At the HSE06 level, C on O's site near the interface of amorphous SiO2 on amorphous InGaZnO4 (model 2) (6.6 Å into the amorphous InGaZnO4 from interface 1) (remark: one site in one model; a metastable level; the glass itself may hold the carrier; this method missed its lab check) shows an ε(-1/-2) − E_VBM, a-InGaZnO4 of 2.15 eV. According to TASK, missing O atom with N added, near the boundary of amorphous Al2O3 on amorphous InGaZnO4 (z = 2.5 Å into amorphous InGaZnO4, with z = 0 at interface 2) (remark: one site in one model; includes a wider rearrangement of the stack; an unsure charge correction; the same calculation in HSE06 missed its lab check) has an ε(+3/+2) − E_VBM, a-InGaZnO4 of 1.13 eV.